First-principles data

| formula | symmetry | system | theory | result |
|---|---|---|---|---|
| Hg3Te2Br2 | I213 | holes | HSE06 + SOC | Seebeck coefficient at 600 K and a carrier concentration of 1e+18 cm⁻³ 793 uV/K; Seebeck coefficient at 600 K and a carrier concentration of 1e+19 cm⁻³ 594 uV/K; Seebeck coefficient at 600 K and a carrier concentration of 1e+20 cm⁻³ 396 uV/K; Seebeck coefficient at 600 K and a carrier concentration of 1e+21 cm⁻³ 200 uV/K |
| SrCaTeSe | R3m | - | r²SCAN+rVV10 | root-mean-square displacement of Sr along one axis at 298 K 0.101 angstrom; root-mean-square displacement of Ca along one axis at 298 K 0.105 angstrom; root-mean-square displacement of Te along one axis at 298 K 0.097 angstrom; root-mean-square displacement of Se along one axis at 298 K 0.098 angstrom |
| BiInO3 | R-3 | at 300 K | r²SCAN | κph ∥ a 3.4 W/(m K); κ_lat (b axis) 3.4 W/(m K); lattice thermal conductivity κl in the c direction 2.6 W/(m K) |
| MgZn3S4 | I-42m | - | r²SCAN | u_rms of Mg along c at 298 K 0.105 angstrom; root-mean-square displacement of magnesium perpendicular to the c axis at 298 K 0.104 angstrom; u_rms of Zn along c at 298 K 0.104 angstrom; root-mean-square displacement of zinc perpendicular to the c axis at 298 K 0.104 angstrom; u_rms of S along c at 298 K 0.093 angstrom; root-mean-square displacement of sulfur perpendicular to the c axis at 298 K 0.093 angstrom |
| Cs2NaSmCl6 | Fm-3m | holes | r²SCAN + SOC | Seebeck coefficient at room temperature and a carrier concentration of 1e+18 cm⁻³ 742 uV/K; Seebeck coefficient at room temperature and a carrier concentration of 1e+19 cm⁻³ 544 uV/K; Seebeck coefficient at room temperature and a carrier concentration of 1e+20 cm⁻³ 347 uV/K; Seebeck coefficient at room temperature and a carrier concentration of 1e+21 cm⁻³ 154 uV/K |
| SrCu2O3 | Cmmm | at 600 K | r²SCAN | median speed of heat-carrying phonons along the highest-κ direction 2.8 km s⁻¹; median lifetime of heat-carrying phonons along the direction of highest thermal conductivity 2.0 ps |
| Sc10RuAg3 | P6_3/mmc | - | r²SCAN | average volume per atom 21.5 Å3/atom |
| EuH2 | Pnma | - | HSE06 | electronic part of the relative permittivity (εel) 5.30; refractive index n 2.30; Δn 0.091; sub-bandgap reflectance 0.156; electronic part of the polarisability (αel) 5.64 Å³ per formula unit |